DFT results

We ran r2SCAN meta-GGA on the InNZr2 MAX phase (0001) surface and found that its surface energy per unit area is 1.86 J m-2.

We ran r2SCAN meta-GGA on the Al2As3Ga (010) surface (Cc) and found that its surface energy per unit area is 0.78 J m-2.

We ran DFT-LDA on the (001) surface of Ni3B (Pnma) (no spin) and found that its surface energy per unit area is 2.89 J m-2.

We ran r2SCAN meta-GGA on the AgAlMg2S4 (120) surface (Pmn2_1) and found that its surface energy per unit area is 0.56 J m-2.

When the (001) surface of beta′-MoO3 (P21/c) is calculated with r2SCAN+U (remark: may be polar), the surface energy per unit area is 1.52 J m-2.

When the (01-11) surface of hexagonal La2O3 (P-3m1) is calculated with r2SCAN meta-GGA, the surface energy per unit area is 0.76 J m-2.

When the AgInMgSe3 (021) surface (C222_1) is calculated with r2SCAN+rVV10, the surface energy per unit area is 0.57 J m-2.

When the ordered Mg0.2Zn0.8S (10-11) surface (P3m1) is calculated with r2SCAN meta-GGA (remark: may be polar), the surface energy per unit area is 0.63 J m-2.

We ran r2SCAN meta-GGA on the La2Sb (110) surface (I4/mmm) and found that its surface energy per unit area is 0.81 J m-2.

When the BLuRh3 (110) surface (Pm-3m) is calculated with r2SCAN+rVV10, the surface energy per unit area is 2.63 J m-2.

We ran r2SCAN meta-GGA on the CoSiW (013) surface (Pnma) and found that its surface energy per unit area is 2.70 J m-2.

When the Ge3LaOs (102) surface (I4mm) is calculated with r2SCAN meta-GGA, the surface energy per unit area is 1.32 J m-2.

We ran r2SCAN meta-GGA on the AlAu2 (111) surface (Pnma) and found that its surface energy per unit area is 0.93 J m-2.

We ran r2SCAN meta-GGA on the Ca2Ge7Pd12 (0001) surface (P-6) and found that its surface energy per unit area is 1.26 J m-2.

When the BiIn2P (110) surface (I-42d) is calculated with r2SCAN meta-GGA, the surface energy per unit area is 0.46 J m-2.

When the CuGe3La2Ni4 (103) surface (P-4m2) (no spin) is calculated with r2SCAN meta-GGA, the surface energy per unit area is 1.29 J m-2.